Computed values

| Compound | Symmetry | System | Method | Remark | Result |
|---|---|---|---|---|---|
| transition state in the aqueous oxidation of the Ge-H bond of GeH2(SiH3)-H (a cluster model of SiGe) by H2O2 with NH3 | - | 3 further explicit waters, etchant at 1 mol/L, its parts already together, one-step oxidation; at this point: Ge-O forms, H-O forms, Ge-H breaks, O-O breaks and H transfer | B3LYP-D4/C-PCM | - | interatomic distance r(Ge-H) for the bond to the departing group 1.659 Å; magnitude of the imaginary frequency ν‡ 784 cm⁻¹; germanium–oxygen separation along the forming bond 2.819 Å; angle between the incoming and leaving groups at the reaction center 15 degrees |
| Hf | P63/mmc | Zr migration by the vacancy mechanism, on Hf's site, paired with a vacancy of Hf | r²SCAN | this method missed its lab check on differences between solutes | Ea for diffusion, equilibrium cv 3.55 eV; extrinsic diffusion activation energy (fixed vacancy concentration) 1.03 eV |
| polar orthorhombic (Pca21) HfO2 with Y on 6.25% of the cation sites and compensating vacancies on 1.56% of the O sites | - | (111) film at +2% biaxial strain, one quasi-random Hf30Y2O63 cell, uniform polarization reversal with oxygen crossing the cation planes, through Pbcm | r²SCAN+rVV10 | not checked against measurements | activation barrier for ferroelectric switching 175.6 meV per formula unit; energy of the switched state relative to the initial state, with the dopant sites unchanged -2.3 meV per formula unit; spontaneous polarisation along c, taken as half the switched charge 70.5 μC/cm²; spontaneous polarization along the film normal 40.1 μC/cm² |
| GaAs | - | H_{i}-S_{As} associate, μ_tot(q = +2) = 0 μB, μ_tot(q = +1) = 1 μB, q = +1 in a metastable atomic configuration | HISS | one charge is never the lowest (negative U); the pair isn't bound at some charges; such barriers missed their lab check, and real ones can be far lower | Marcus activation energy for electron capture by the defect in charge state +2 0.02 eV; classical barrier for hole capture at charge state +1 (configuration-coordinate diagram) 0.23 eV; Marcus hole-capture barrier, q = +1 0.25 eV |
| reaction MoO2(acac)2* → MoO2(acac)* + acac* on Mo(110) precovered with 24.0 B per nm² | - | 1.75 nm² cell, acac: acetylacetonate | RPBE//rev-vdW-DF2 | the search may have missed a lower arrangement of the layer; the saddle is mainly another motion than the bond's breaking | ETS − E(gas-phase reactant) 0.21 eV |
| gas-phase proton-transfer reaction Ta(CH3)2Cl2F + HF → Ta(CH3)Cl2F2 + CH4 | - | - | transition-state theory with Eckart tunneling on PW6B95-D3(BJ)//ωB97X-D3(BJ) | the same calculation in ωB97M-V missed its lab check on rates | log10 k_HPL at 100 °C (k in cm³/molecule/s) -15.9; log10 k_HPL at 200 °C (k in cm³/molecule/s) -15.4; log10 k_HPL at 300 °C (k in cm³/molecule/s) -15.0; log10 k_HPL at 400 °C (k in cm³/molecule/s) -14.7 |
| aqueous cleavage of the Sn-O bond of Sn(OH)3-OIn(OH)2(H2O) (a cluster model of an oxide of In, Ga, Zn or Sn, such as IGZO or ITO) by HF with H3O⁺ | - | extra explicit H2O: 3, etchant: 1 mol/L, preassociated, pathway: metal binds incoming ligand first | ωB97M-V/SMD//B3LYP-D4 | this method missed its lab check; includes the metal's uptake of water; the metal may hold too few waters; forms with a further bridge, which can be much lower, were left out | first-intermediate electronic energy (after the metal binds a new group other than water, before bond cleavage) referenced to the reactants at infinite separation -270.0 kJ/mol; electronic energy of TS2 (2 H transfers) relative to the separated reactants -208.5 kJ/mol; electronic energy change from separated reactants to the second intermediate, in which the metal has gained a ligand other than water and the bond is still intact -223.2 kJ/mol; electronic energy of the third transition state (Sn–O bond breaking) with respect to the separated reactants -216.1 kJ/mol |
| amorphous Ti30W45N25 | - | melt-quenched, atoms at rest | r²SCAN + Kubo-Greenwood on PBEsol geometries | this method missed its lab check on glasses; its elements have begun to separate, so it may depend on the cell's size; a learned potential made the glass | ρ_res 187 μΩ cm |
| initially bare Ge(100), with buckled dimers (p(2×2)), then modified (added HF: 3.1 per nm²) | - | recoil ejection of GeF from the surface, kick along the outward normal to the group GeF as a whole, which has 3 Ge-Ge bonds to the surface and whose Ge lies 1.66 Å below the highest atom, 1.28 nm² cell at 0 K, one trajectory after a recoil of 6.811 eV | r²SCAN molecular dynamics | - | restoring force on the GeF group at t = 143.8 fs 0.69 eV/Å; restoring force on the GeF group at t = 178.3 fs 0.35 eV/Å; restoring force on the GeF group at t = 215.8 fs 0.25 eV/Å |
| amorphous In-Ga-Zn oxide (In:Ga:Zn = 2:1:3) | - | Zn atom (bonded to 4 O; 3.99 Å from the defect) at an O vacancy holding one H (charge -1; as H on metal; the missing O was bonded to 2 In, 1 Ga and 1 Zn; nearest metals In at 2.0 Å, In at 2.2 Å, Zn at 2.5 Å, Ga at 3.0 Å and Zn at 3.1 Å) | HSE06 on r²SCAN geometries | such values missed their lab check; a learned potential made the glass; metals trap two of the electrons, and in HSE06 such forms are almost never as stable as charge +1 | ⁶⁷Zn quadrupole coupling C_Q (eQV_zz/h) -15.5 MHz |
| the reaction Al(N(CH3)2)(EtCp)* → Al(EtCp)* + N(CH3)2* on Al-terminated Ni2Al3(10-11) | - | - | r²SCAN+rVV10//rev-vdW-DF2 | the same calculation in rev-vdW-DF2 missed its lab check | transition-state energy relative to the adsorbed reactant 0.78 eV |
| thermal ALD of ScSi on Sc/Si-terminated ScSi(010) (axes c < a < b) from ScI3, then SiH3N(CH3)2 | - | doses: 10 Pa for 2 s then 100 Pa for 10 s, with 5 s purges | a mean-field microkinetic model on optB88-vdW//rev-vdW-DF2 (worse than guessing on published processes) | this model missed its lab check; the model has no silicide that is richer in Si; no growth of ScSi; that may be false, as this functional puts deposition too far uphill | net Sc atom uptake per ALD cycle at 100 °C 0.00 atoms/nm²; net Sc atom uptake per ALD cycle at 200 °C 0.00 atoms/nm²; net Sc atom uptake per ALD cycle at 300 °C 0.00 atoms/nm² |
| 2D TiOI2 (monolayer, NbOI2 prototype) | - | undistorted form, lattice and atoms fully relaxed | GGA-PBEsol | not checked against measurements; rough, as the gap is nearly or fully closed; the gap closes away from the polar form, so it's sensitive to the k-mesh | energy referenced to the polar configuration 27.66 meV per 8-atom cell |
| SiH3SiH2SiH2 at the Si-terminated (111) surface of CoSi2 precovered by 0.7 iPr-dad per nm² | - | 1.49 nm² cell, iPr-dad: 1,4-diisopropyl-1,4-diazabutadiene | RPBE//rev-vdW-DF2 | the same calculation in rev-vdW-DF2 missed its lab check on clean surfaces; an adsorbed state may be short-lived | reaction energy of formation from gaseous SiH4 and gaseous H2 -0.12 eV |
| reaction SiH3CH3* → CH3* + SiH3* on Si-terminated TaSi2(10-12) precovered with 3.9 N(CH3)2 per nm² | - | supercell area of 1.53 nm² | harmonic transition-state theory on optB88-vdW//rev-vdW-DF2 | the same calculation in rev-vdW-DF2 missed its lab check on clean surfaces' barriers; an adsorbed state may be short-lived; the layer rearranges into a higher form than its reference, and a lower one may exist; only an estimate, as no saddle converged | log10 of the forward rate coefficient in s⁻¹ at 200 °C -17.0; log10 of the forward rate coefficient in s⁻¹ at 300 °C -12.3; log10 of the forward rate coefficient in s⁻¹ at 400 °C -8.9 |
| non-crystalline In–Ga–Zn oxide with [In]:[Ga]:[Zn] = 1:1:2 | - | O atom (bonded to 1 Ga and 2 Zn; 3.22 Å from the defect) at an O vacancy (charge +2; the missing O was bonded to 1 Ga and 3 Zn; nearest metals Zn at 2.2 Å, Zn at 2.3 Å, Zn at 2.3 Å, Ga at 2.7 Å and Zn at 3.2 Å) | r²SCAN | such values missed their lab check; a learned potential made the glass | oxygen-17 quadrupolar coupling C_Q 4.66 MHz; η (EFG) 0.11 |
| cubic TaC | - | Ir_{Ta} center | r²SCAN | not checked against measurements | trace of the relaxation volume tensor -0.6 Å3; formation energy sensitivity to equibiaxial tensile strain in the (001) plane, ∂E_form/∂ε 22 meV/%; dE_f/dε (uniaxial stress ∥ [100], tensile ε > 0) 9 meV/% |
| CH3CHCHC* → CH2CHCHC* + H* on the Mo/Si-terminated (110) surface of tetragonal MoSi2 | - | - | RPBE//rev-vdW-DF2 | not checked against measurements | ΔEr (each adsorbed species calculated separately) 0.65 eV |
| bilayer of SnSSe (Se-Sn-S from the bottom) on GaSe with its upper layer shifted 7/12 of the cell's long diagonal from AbbA AcB stacking | - | labels start at the bottom plane, anions in upper case, common lattice imposed by strain, AbbA BaC falls at 1/3 | r²SCAN+rVV10 | not checked against measurements | energy with respect to the AbbA BaC stacking configuration 8.62 meV per unit cell; interlayer distance between facing atomic planes 3.310 Å; ΔV (top vacuum − bottom vacuum) -337.9 mV |
| O diffusion along the coincident-site Ir(111)/TaN(0001) heterointerface (Ta-terminated, WC-type TaN) | - | 16:13 coincidence cell, rotation angle 13.9°, TaN strained by 2.7% and 2.7% | GGA-PBEsol | the same calculation in r2SCAN missed its lab check; an idealized interface | segregation energy referenced to the solute's lowest-energy site in bulk Ir (negative values favor segregation) -4.56 eV |
| Cu | Fm-3m | cleavage through a sheet of S on Cu sites in the (100) plane, 3.92 S per nm² or 1 per 4 primitive cells of the plane, neutral cell, cut between atomic planes 1.79 Å apart, with S in the crystal before cleaving | r²SCAN | - | Bader charge on S -0.72 e; d_min(S-Cu) 2.527 Å |
| Si₂=S• centre in place of the Si₂=N• dangling bond near the interface of Si3N4 on the polar faces of GaN | - | 5.4 Å from the Ga-face GaN (0001) interface (interface 1) into the amorphous Si3N4 | TASK | one site in one model; one charge is only metastable; the glass itself may hold the carrier; the same calculation in HSE06 missed its lab check | Fermi level position above the GaN VBM where the stable charge state changes between +1 and 0 0.24 eV |
| β-phase Si3N4 (0001) surface functionalized with chlorine at 6.0 atoms/nm² and NH at 6.0 groups/nm² | - | etch step (*N)2(*NH)SiCl + HF(g) → (*N)(*NH)SiClF + *NH (HF breaking the Si-N back bond (to *N)), cell area 1.50 nm² | RPBE//r²SCAN+rVV10 | r2SCAN+rVV10 missed its lab check on barriers; a higher saddle may lie on the way | barrier height ΔE‡ above the adsorbed pre-reaction complex 2.12 eV; transition-state energy relative to the separated reactants 2.10 eV; reverse barrier height 1.71 eV |
| (100)-oriented Si0.5Ge0.5 in the 2×1 dimer reconstruction with one chemisorbed H at every dimer atom | - | C atom (in C4H10AlO; bonded to 3 H and Al) of the adsorbed product of the step Si-H* + AlMe2(OiPr) → Si-AlMe(OiPr)* + CH4, coverage = 0.82/nm2 | PBEsol ΔSCF on r²SCAN+rVV10 geometries | its lab check passed, but had no case like this; one random arrangement of the alloy; the product may have lower forms | C 1s core-level binding energy (CLBE, from the surface's pre-adsorption vacuum level, aligned to one measured peak) 288.37 eV |